rVV10 predicts that ordered Sn2.5Ge0.5C2 [R3m] has an E_f of 0.8 eV per atom.

r2SCAN gives Pb3HgS2Se2 [Cm] an E_f of -0.4 eV per atom.

r2SCAN predicts that CaTaNb2O6 [Amm2] (remark: doubtful: it includes the strain energy of another functional's geometry) has an E_f of -2.5 eV per atom.

MACE-MPA-0 (machine-learned potential) predicts that Sr2ZrTiO6 [P4/mmm] has an E_f of -3.3 eV per atom.

PBE gives fluorite-type PtGa2 an E_f of -0.6 eV per atom.

MACE-MPA-0 (machine-learned potential) gives HfCo6Ge6 [P6/mmm] an E_f of -0.3 eV per atom.

PBEsol predicts that Ti3Ta3Al2C4 [P3m1] has an E_f of -0.8 eV per atom.

r2SCAN gives Pb3Sn2Se5 [C2/m] an E_f of -0.6 eV per atom.

revPBE predicts that TaVC2 [P3m1] (remark: doubtful: it includes the strain energy of another functional's geometry) has an E_f of -0.1 eV per atom.

PBEsol gives Hf3TiVN5 [Imm2] (remark: doubtful: it includes the strain energy of another functional's geometry) an E_f of -2.0 eV per atom.

LDA predicts that a freestanding sheet of MoSeTe (remark: doubtful: it includes the strain energy of another functional's geometry) has an E_f of -0.4 eV per atom.

PBEsol gives Sr2Cu3O4Cl2 [I4/mmm] an E_f of -1.6 eV per atom.